Within r2SCAN meta-GGA, monoclinic Ag2In (C2/c) is found to have a resistivity at 300 K of a square wire 8 nm wide in r2SCAN, with any correction for spin-orbit coupling of 18.2 μΩ cm, a Drude lifetime of the electrons at 300 K of 11.6 fs, a phonon-limited resistivity at 77 K by Ziman's formula in r2SCAN, with any correction for spin-orbit coupling of 1.55 μΩ cm, a plasma energy in r2SCAN of 7.66 eV, a rise of the phonon-limited resistivity with temperature at 300 K in r2SCAN, with any correction for spin-orbit coupling of 0.342 % per K and a ratio of the highest to the lowest resistivity by direction in r2SCAN, with any correction for spin-orbit coupling of 1.14.